Calculated properties

At the DFT (r2SCAN) level, Mg3Rh3Bi [R-3m, rhombohedral] shows an imaginary dielectric function ε2 (interband only) at 0.5 eV of 34, an imaginary dielectric function ε2 (interband only) at 0.75 eV of 31, an imaginary dielectric function ε2 (interband only) at 1 eV of 35, an imaginary dielectric function ε2 (interband only) at 1.25 eV of 34, an imaginary dielectric function ε2 (interband only) at 1.5 eV of 24 and an imaginary dielectric function ε2 (interband only) at 2 eV of 20. According to DFT (r2SCAN), CrCo2InC [P4/mmm, tetragonal] has an imaginary dielectric function ε2 (interband only) at 0.5 eV of 25, an imaginary dielectric function ε2 (interband only) at 0.75 eV of 25, an imaginary dielectric function ε2 (interband only) at 1 eV of 16, an imaginary dielectric function ε2 (interband only) at 1.25 eV of 19, an imaginary dielectric function ε2 (interband only) at 1.5 eV of 20 and an imaginary dielectric function ε2 (interband only) at 2 eV of 17.